Calculated properties

r²SCAN+U run on vanadium(IV) oxide(B) (space group C2/m) finished: energy of formation = -2.46 eV per atom [experimental value: VO2 (II): formation enthalpy -721 kJ/mol (298 K)]
DFT (r2SCAN) run on molybdenum digermanide (space group P6222) finished: net moment = 0.00 μB per atom
DFT (r2SCAN) run on Sr2PtZn3 (space group Fmmm) finished: shear modulus = 18 GPa, Young's modulus = 48 GPa
G0W0 from r²SCAN (with r²SCAN's spin-orbit coupling added) run on Ag2SiF6 (space group P-3m1) finished: calculated least direct gap by G0W0 with spin-orbit coupling = 6.22 eV, calculated excess of the least direct gap over the band gap by G0W0 with spin-orbit coupling = 0.20 eV
DFT (PBEsol) run on ScSi3 (space group Cmcm) finished: bulk modulus = 101 GPa
r²SCANh run on Ga24ZrSi7C8N24 (space group Cm) finished: net moment = 0.00 μB per atom
DFT (r2SCAN) run on PuReB2 (space group Pnma) finished: energy of formation = -0.44 eV per atom
DFT (r2SCAN) run on K2AuHg(20-1) surface (space group P21/m) finished: surface energy = 0.22 J/m²
r²SCAN+U run on LiNiNbO4 (space group P4322) finished: volume = 10.8 Å³ per atom
DFT (r2SCAN) run on Cd2Zn2Te3Se (space group C2) finished: volume = 30.1 Å³ per atom
DFT (r2SCAN) run on LiGe2N3 (space group Cmc21) finished: energy of formation = -0.45 eV per atom
DFT (r2SCAN) run on Zr5ZnPb3(0001) surface (space group P63/mcm) (remark: on (0001), O next to Zr, H to Zn and Zr) finished: barrier to splitting adsorbed H2O in r2SCAN = 0.13 eV, transition-state energy for splitting H2O in r2SCAN = -0.839 eV, energy of H2O's fragments side by side in r2SCAN = -2.26 eV
the study of doping limits (r²SCAN, against HSE06's band edges) run on orthorhombic magnesium silicon nitride finished: p-type doping limit above the valence-band top = 0.65 eV, n-type doping limit below the conduction-band bottom = 0.83 eV, lower doping limit = 0.65 eV
the study of a defect in DD-RSH-CAM (with r²SCAN's lattice and size correction) run on SrCa2WN4 (space group Pbca), Na on Ca's site finished: defect's donor level by DD-RSH-CAM, below the conduction-band bottom = 3.30 eV, defect's acceptor level by DD-RSH-CAM, above the valence-band top = 1.11 eV, defect's deepest level by DD-RSH-CAM, from the nearer band edge = 1.11 eV
DFT (r2SCAN) run on PrFeGe3 (space group I4mm) finished: mean energy of a set of vacancies = 1.49 eV
DFT (r2SCAN) run on GdPdIn (space group Pnma) finished: volume = 22.2 Å³ per atom
DFT (r2SCAN) run on FeCo7 (space group Im-3m), (110) surface finished: surface energy = 2.48 J/m²
the study of a defect (r²SCAN+rVV10, against HSE06's band edges) run on Mg4TeSe2S (space group P-4m2), antimony substitutional on selenium finished: defect's formation energy in mid-gap, under the growth that favours it = 1.20 eV
DFT (LDA) run on ScMgMo (space group P4/nmm) finished: bulk modulus = 79 GPa
r²SCAN+rVV10 run on InVO4 (space group Cmcm) finished: depth of the self-trapped hole's level = 1.17 eV, hole self-trapping energy = 0.281 eV
DFT (r2SCAN) run on SrIr4Ge6(100) surface (space group I-42m) finished: work function = 3.80 eV
DFT (r2SCAN) run on Nb3Ni3C (space group Fd-3m) finished: largest atomic moment = 0.41 μB, magnetisation = 0.16 T, size of the spin polarisation at Fermi level = 16 %, lead of parallel spins over the best other order = 10 meV per magnetic atom
DFT (r2SCAN) run on Zr5N4(310) surface (space group I4/m) finished: work function = 2.70 eV
r²SCAN+rVV10 run on Sc2PCl2 (space group P-3m1) finished: energy of formation = -2.16 eV per atom